| formula | symmetry | system | method | remark | result |
|---|---|---|---|---|---|
| *CH3C(CH2)N → *CH3CCH2 + *N on theta-CuAl2(001) (Al-terminated) | - | - | harmonic transition-state theory on r2SCAN+rVV10//rev-vdW-DF2 | the same calculation in rev-vdW-DF2 missed its lab check on barriers | log10 of the forward rate constant in s⁻¹ at 200 °C -0.8; log10 of the forward rate constant in s⁻¹ at 300 °C 1.6; log10 of the forward rate constant in s⁻¹ at 400 °C 3.2; lg(k_rev/s⁻¹) at 300 °C, site-normalised, unit coverages -1.9 |
| low-density amorphous InGaZnO4 (5.24 g/cm³) | - | Ga atom (neighbours O at 1.83, 1.83, 1.86 and 1.88 Å; nearest metal Ga at 2.97 Å; 3.51 Å from the defect) at interstitial H (charge +1; as a hydroxyl; nearest metals In at 2.6 Å, Zn at 2.6 Å, Ga at 2.7 Å, In at 2.8 Å and Zn at 2.8 Å) | HSE06 on r2SCAN geometries | such values missed their lab check; a learned potential made the glass | NQCC C_Q for Ga-71 7.4 MHz; electric field gradient asymmetry parameter 0.59 |
| sodium barium oxide NaBa2O | Cmme | geometry optimized at the r²SCAN level, axis convention a < c < b | HSE | without dispersion, so weakly bound layers or chains may lie too far apart | Sharvin conductance per unit area through the (001) plane 0.143 ×10¹⁵ S/m²; Sharvin conductance per unit area through the (100) plane 0.179 ×10¹⁵ S/m²; Sharvin conductance per unit area through the (010) plane 0.196 ×10¹⁵ S/m²; Sharvin conductance per unit area through the (110) plane 0.193 ×10¹⁵ S/m²; Sharvin conductance per unit area through the (101) plane 0.180 ×10¹⁵ S/m²; Sharvin conductance per unit area through the (011) plane 0.178 ×10¹⁵ S/m² |
| m-Hf0.5Zr0.5O2 (space group P21/c) with substitutional La at 3.12% and Sc at 3.12% of cation sites plus charge-compensating vacancies at 1.56% of O sites | - | cell and ions relaxed to zero stress, single Hf15Zr15LaScO63 SQS cell | DFT-LDA | not checked against measurements | theoretical E_gap (counting any defect levels) 3.46 eV |
| the aqueous cleavage of the Sn-O bond of Sn(OH)3-OZn(OH)(H2O)2 (a cluster model of an oxide of In, Ga, Zn or Sn, such as IGZO or ITO) by HF2⁻ | - | 3 further explicit waters, etchant at 1 mol/L, a path on which the metal first binds the new group | ωB97M-V/SMD//B3LYP-D4 | this method missed its lab check; includes the metal's uptake of water; the metal may hold too few waters; forms with a further bridge, which can be much lower, were left out | E_el(reactant complex) − E_el(separated reactants) -160.4 kJ/mol; electronic energy of transition state 1 (tin–fluorine bond formation) referenced to the infinitely separated reactants -152.7 kJ/mol; electronic energy of the first intermediate (bond intact, new non-water ligand on the metal) relative to the separated reactants -197.7 kJ/mol; electronic energy change from the isolated reactants to transition state 2 (hydrogen transfer) -153.1 kJ/mol; ΔE_el of INT2 vs. separated reactants (scissile bond intact, new non-aqua ligand on the metal) -157.7 kJ/mol; third-step (Sn–O bond scission) transition-state electronic energy relative to the reactants at infinite separation -146.7 kJ/mol |
| gaseous SiHF2Br⁺ | - | doublet, cation of: bromodifluorosilane | ωB97X-D3(BJ) | - | unpaired spin population on each fluorine from Hirshfeld analysis 0.01; integrated spin density on the Br atom (Hirshfeld partitioning) 0.96 |
| intermetallic RuAl | Pm-3m | under hydrostatic tension | r²SCAN | run without spin, though a magnetic state lies lower at the highest stress; past the first instability in r2SCAN | stiffness of the softest long-wavelength acoustic mode at 12% mean linear strain 32.1 GPa |
| Mo | Im-3m | free-standing (110) slab, 1.12 nm thick,, thickness: 5 atomic layers, top-side adsorbate: ordered H at 7.1 atoms/nm², temperature: 300 K, transport direction: [001] | RPBE on rescaled r2SCAN geometries | not checked against measurements | ballistic conductance per width G/W at -0.2 eV relative to the Fermi level 16.0 G₀/nm; ballistic conductance per width G/W at -0.1 eV relative to the Fermi level 15.9 G₀/nm; ballistic conductance per width G/W at +0.1 eV relative to the Fermi level 17.4 G₀/nm; ballistic conductance per width G/W at +0.2 eV relative to the Fermi level 18.4 G₀/nm |
| α-Al2O3 | R-3c | As on Al's site, charge -3, spin 1/2, about C1 symmetry, nucleus: As with 2 O at 1.99 to 2.01 Å, part of the defect and with the most spin | PBEsol on HSE06 geometries | this charge is never the stable one; the sign means little, as η is near 1 | ⁷⁵As nuclear quadrupole coupling constant -413 MHz |
| fragmentation of adsorbed SiClN(CH3)2 into N(CH3)2 and SiCl adspecies on Si-terminated NbSi2(10-12) | - | - | optB88-vdW//rev-vdW-DF2 | the same calculation in rev-vdW-DF2 missed its lab check | reaction barrier measured from the adsorbed reactant 0.41 eV |
| an isolated pair of neutral Co and W atoms | - | lowest electronic state found, spin-unrestricted | scalar-relativistic ωB97M-V | unlike r2SCAN's | net number of unpaired electrons at 0.45 Å 1; net number of unpaired electrons at 0.7 Å 3 |
| wurtzite GaN | - | Y-on-Ga substitution, in the q = 0 charge state | r²SCAN | - | average Bader charge of 4 N atoms 2.2 Å from the defect center -1.69 e; net Bader charge of one nitrogen atom located 3.1 Å from the centre of the defect -1.63 e; average Bader charge of 3 Ga atoms 3.2 Å from the defect center 1.61 e; average Bader charge of 7 Ga atoms 3.3 Å from the defect center 1.61 e; average Bader charge of 2 N atoms 3.7 Å from the defect center -1.62 e; net Bader charge of one gallium atom located 5.1 Å from the centre of the defect 1.61 e |
| gaseous BH(NH2)2 | - | name: diaminoborane | PBE0-D3(BJ)//ωB97X-D3(BJ) | - | vertical IP 9.22 eV |
| tungstenite (WS2) | P6_3/mmc | interstitial N | r2SCAN+rVV10 with HSE06 band edges | a lower state may be missing; such peaks were too low in GaN | luminescence peak if a centre of charge 0 captures an electron radiatively 0.78 eV |
| bond-breaking step that turns adsorbed CH3CCHC(CH2)O into adsorbed CH3CCHCCH2 plus oxygen adatom on Al/Co-terminated CoAl(110) | - | - | optB88-vdW//rev-vdW-DF2 | not checked against measurements | ΔE_rxn (species adsorbed separately) -0.71 eV |
| the reaction CH2CCHCH* → CH2CCHC* + H* on Rh(111) | - | - | RPBE//rev-vdW-DF2 | not checked against measurements | ΔE_rxn (species adsorbed separately) 0.02 eV |
| layered hexagonal (held flat) GaN with Sc on 41.7% of the cation sites, with the dopants filling adjacent basal planes in turn | - | stress-free, Ga28Sc20N48 cell | GGA-PBEsol | not checked against measurements | ΔE vs. wurtzite (B4) 133.0 meV per formula unit |
| gaseous IrOBr2⁺ | - | singlet, cation of: dibromooxoiridium | PBE0-D3(BJ)//ωB97X-D3(BJ) | - | E_el(S = 1) − E_el(S = 0) 0.10 eV |
| wurtzite GaN with Dy on 16.7% of the cation sites | - | stress-free, one quasi-random Ga40Dy8N48 cell | GGA-PBEsol | the same calculation in r2SCAN+rVV10 missed its lab check | ε∞ (E ⊥ c) 6.31; high-frequency relative permittivity ε_∞ along c 6.45 |
| Si(nPr)Cl3 adsorbed on bare β-Mo2N(001) | - | not dissociated, surface concentration 0.69E14 cm-2 | r2SCAN+rVV10 | this method missed its lab check; the surface is metastable, as it has a lower form; at best metastable, as a reacted form is lower in r2SCAN+rVV10; a bond of the surface opens | adsorption energy (negative if bound) -2.10 eV |
| Ge-I | - | interstitial Zn | r²SCAN | - | Bader charge of the Zn atom in charge state +2 0.56 e; Bader charge of the Zn atom in charge state +1 0.38 e; Bader charge of the Zn atom in charge state 0 0.16 e |
| molybdenum silicide MoSi2 | - | [1-10] step on the (110) surface, C11b structure, unreconstructed, one layer high, from the vicinal (2 2 -1) surface with terraces 15.6 Å wide, lowest-energy edge termination in PBEsol at midway chemical potentials, whose least coordinated atom is Si with 5 neighbours, with 1 more Si atom per period than the crystal and its terraces would have | RPBE on rescaled PBEsol geometries | such dipoles came out smaller than the few measured ones | step-edge dipole p_step per unit cell along the step (positive if the work function drops) -0.183 D |
| gas-phase reaction As(CF3)3 → As(CF3)2 + CF3 | - | - | ωB97M-V//PBE0-D3(BJ) | - | BDE_298 258.0 kJ/mol; ΔG_r at 298 K and 1 bar 199 kJ/mol; ΔG_r at 500 K and 1 bar 158 kJ/mol; ΔG_r at 700 K and 1 bar 117 kJ/mol |
| electron-induced heterolytic cleavage of gas-phase La(NH2) into the La cation and the NH2 anion | - | - | PBE0-D3(BJ)//ωB97X-D3(BJ) | not checked against measurements; an atom's spin-orbit lowering may be too small | reaction threshold energy from thermochemistry at 0 K 8.89 eV |